Computed values

crystal, space group, method, remark, hole mass (harmonic mean over directions) [m_e]
Cs6BiSbSe6, R3m, TASK, doubtful, 3.350
Lu3Ta2N5O2, I4/mmm, PBEsol, doubtful: the gap is so narrow that the bands may be inverted, 0.826